Calculated properties

cubic rocksalt (B1) Zn0.67Mg0.33O doped with indium on 8.33% of the cation sites, charge-balanced by vacancies on 4.17% of the cation sites, fully relaxed, single Zn26Mg16In4O48 SQS by r2SCAN+rVV10 → effective coordination number of Zn 5.8, mean bond length at Zn sites 2.125 Å, effective coordination number of Mg 5.9, mean bond length at Mg sites 2.109 Å, effective coordination number of In 5.9, mean bond length at In sites 2.159 Å
w-ZnS:Mg with Mg at 16.7% of cation sites, fully relaxed, single Zn40Mg8S48 SQS by r2SCAN+rVV10 → effective coordination number of Zn 4.0, mean bond length at Zn sites 2.332 Å, effective coordination number of Mg 4.0, mean bond length at Mg sites 2.420 Å, effective coordination number of S 4.0, mean bond length at S sites 2.344 Å